DFT results

When Ag2BiAsO6 in C2 (uniaxial strain ∥ [100]: +2.4%, transverse dimensions constant) is calculated with LDA, the strain energy Es is 5.632 meV per atom and the axial stress under uniaxial loading (tensile positive) is 5.454 GPa.